DFT results

HSE06 gives O on C's site next to P on Si's site in 4H-SiC (space group P63mc) (in its lowest form at each charge) (remark: not checked against measurements) a minimum principal component of the elastic dipole tensor, charge state +2, Fermi level at the valence band maximum (positive for expansion) of -12.6 eV, an intermediate principal value of the force dipole tensor (elastic dipole, positive for dilation of the crystal) in the +2 charge state, EF at the valence band top of -2.5 eV and a largest eigenvalue of the defect force-dipole tensor at charge +2, with the Fermi level at the valence band edge (positive when the defect expands the lattice) of 14.0 eV.
r2SCAN gives Ga on Al's site in alpha-Al2O3 (space group R-3c) (in its lowest form at each charge) (remark: not checked against measurements) a lowest eigenvalue of the elastic dipole tensor in charge state 0 (positive for lattice expansion) of 4.0 eV, a median of the three elastic dipole tensor eigenvalues for the defect with charge 0 (positive when the crystal tends to expand) of 4.9 eV and a P1 in the 0 charge state (elastic dipole principal values ordered P1 ≥ P2 ≥ P3, positive for dilatation of the crystal) of 4.9 eV.
r2SCAN gives Al on C's site in C (space group Fd-3m) (in its lowest form at each charge) a minimum principal component of the elastic dipole tensor, charge state +1, Fermi level at the valence band maximum (positive for expansion) of 26.5 eV, an intermediate principal value of the force dipole tensor (elastic dipole, positive for dilation of the crystal) in the +1 charge state, EF at the valence band top of 26.5 eV and a largest eigenvalue of the defect force-dipole tensor at charge +1, with the Fermi level at the valence band edge (positive when the defect expands the lattice) of 34.0 eV.
r2SCAN gives a titanium–vacancy defect pair (Ti_Y–Vac_Y) in cubic yttrium oxide (in the lowest form on its migration path) (remark: a rival form or path lies close; not checked against measurements) a minimum principal component of the elastic dipole tensor, charge state -2, Fermi level at the valence band maximum (positive for expansion) of -9.3 eV, an intermediate principal value of the force dipole tensor (elastic dipole, positive for dilation of the crystal) in the -2 charge state, EF at the valence band top of -3.6 eV and a largest eigenvalue of the defect force-dipole tensor at charge -2, with the Fermi level at the valence band edge (positive when the defect expands the lattice) of 2.9 eV.
r2SCAN gives an aluminum–fluorine defect pair (Al_La–F_O) in hexagonal lanthanum oxide (space group P-3m1) (in its lowest form at each charge) (remark: not checked against measurements) a minimum principal component of the elastic dipole tensor, charge state +1, Fermi level at the valence band maximum (positive for expansion) of -12.0 eV, an intermediate principal value of the force dipole tensor (elastic dipole, positive for dilation of the crystal) in the +1 charge state, EF at the valence band top of -9.4 eV and a largest eigenvalue of the defect force-dipole tensor at charge +1, with the Fermi level at the valence band edge (positive when the defect expands the lattice) of 2.1 eV.
DD-r²SCAN predicts that a fluorine–lithium defect pair (F_O–Li_Ga) in monoclinic gallium oxide (in its lowest form at each charge) (remark: not checked against measurements) has a minimum principal component of the elastic dipole tensor, charge state -1, Fermi level at the valence band maximum (positive for expansion) of -0.1 eV, an intermediate principal value of the force dipole tensor (elastic dipole, positive for dilation of the crystal) in the -1 charge state, EF at the valence band top of 0.5 eV and a largest eigenvalue of the defect force-dipole tensor at charge -1, with the Fermi level at the valence band edge (positive when the defect expands the lattice) of 0.8 eV.
r2SCAN gives a vacancy–hydrogen defect pair (Vac_N–H_i) in wurtzite aluminum nitride (space group P63mc) (in its lowest form at each charge) (remark: not checked against measurements) a minimum principal component of the elastic dipole tensor, charge state -2, Fermi level at the valence band maximum (positive for expansion) of -2.6 eV, an intermediate principal value of the force dipole tensor (elastic dipole, positive for dilation of the crystal) in the -2 charge state, EF at the valence band top of 9.4 eV and a largest eigenvalue of the defect force-dipole tensor at charge -2, with the Fermi level at the valence band edge (positive when the defect expands the lattice) of 12.0 eV.
r2SCAN gives a vacancy of Hf in HfO2 (space group Pca21) (in its lowest form at each charge) (remark: not checked against measurements) a minimum principal component of the elastic dipole tensor, charge state -2, Fermi level at the valence band maximum (positive for expansion) of -2.5 eV, an intermediate principal value of the force dipole tensor (elastic dipole, positive for dilation of the crystal) in the -2 charge state, EF at the valence band top of 8.2 eV and a largest eigenvalue of the defect force-dipole tensor at charge -2, with the Fermi level at the valence band edge (positive when the defect expands the lattice) of 17.9 eV.
RPBE gives a silver atom occupying a nickel lattice site (Ag_Ni) in MnP-type nickel monosilicide (space group Pnma) (remark: not checked against measurements) a lowest principal value of the force dipole tensor (positive when it dilates the crystal) of 8.1 eV, a second-largest principal component of the elastic dipole tensor (positive if the defect expands the lattice) of 10.0 eV and an elastic dipole tensor, max. principal value (> 0 for expansion) of 10.6 eV.
r2SCAN gives Br on O's site in bixbyite In2O3 (space group Ia-3) (in its lowest form at each charge) (remark: not checked against measurements) a minimum principal component of the elastic dipole tensor, charge state +3, Fermi level at the valence band maximum (positive for expansion) of 18.0 eV, an intermediate principal value of the force dipole tensor (elastic dipole, positive for dilation of the crystal) in the +3 charge state, EF at the valence band top of 21.9 eV and a largest eigenvalue of the defect force-dipole tensor at charge +3, with the Fermi level at the valence band edge (positive when the defect expands the lattice) of 26.5 eV.
DD-r²SCAN predicts that a ruthenium atom occupying a germanium lattice site (Ru_Ge) in argutite (germanium dioxide) (in its lowest form at each charge) (remark: the supercell may bias an open shell's anisotropy; not checked against measurements) has a minimum principal component of the elastic dipole tensor, charge state -1, Fermi level at the valence band maximum (positive for expansion) of 7.0 eV, an intermediate principal value of the force dipole tensor (elastic dipole, positive for dilation of the crystal) in the -1 charge state, EF at the valence band top of 12.0 eV and a largest eigenvalue of the defect force-dipole tensor at charge -1, with the Fermi level at the valence band edge (positive when the defect expands the lattice) of 16.3 eV.
PBEsol gives a tungsten–vacancy defect pair (W_Co–Vac_Co) in CaF2-type cobalt disilicide (in the lowest form on its migration path) (remark: not checked against measurements) a lowest principal value of the force dipole tensor (positive when it dilates the crystal) of 3.9 eV, a second-largest principal component of the elastic dipole tensor (positive if the defect expands the lattice) of 8.3 eV and an elastic dipole tensor, max. principal value (> 0 for expansion) of 8.9 eV.